Crystal	Space group	System	Method	Misfit strain for the best simple match to sapphire(0001) [%]	Lattice-mismatch strain for the best symmetry-conserving match to an α-Al2O3(0001) substrate [%]	Film strain on (0001) sapphire in the best-matching simple epitaxial relationship with symmetry preserved [%]
IrLiO3	R3c, rhombohedral	substrate: sapphire(0001)	DFT-r2SCAN	5.2	5.2	5.2